Crystal, Space group, Case, Functional, Remark, "Q (V_Ti mechanism, equilibrium, Ti-rich, from the most stable site) [eV]", "Equilibrium activation energy for diffusion by the Ti vacancy mechanism, relative to its most stable site (B-rich limit) [eV]"
TiB₂, #191, "La solute, chemical potentials bounded by the elemental phases or spontaneous vacancy formation, competing compounds not considered", r2SCAN, this method missed its lab check; may not be converged with the cell's size; this route is in doubt, 10.62, 7.26